{"compound": "interstitial O near the interface of amorphous La2O3 on amorphous SiO2", "system": "4.4 Å into the amorphous La2O3 from interface 1, bonded to 2 La + 1 Si at charge +2, bonded to 2 La + 1 Si at charge -2", "method": "HISS", "remark": "one site in one model; a metastable level in HSE06; includes a wider rearrangement of the stack; the defect moves or rebonds away from this site; not converged with the cell's size; its depth differs with its charge; the same calculation in HSE06 missed its lab check", "trap energy ET − EV for the +2/+1 transition, with respect to the a-La2O3 valence band [eV]": 2.40, "trap energy ET − EV for the +1/0 transition, with respect to the a-La2O3 valence band [eV]": 1.12}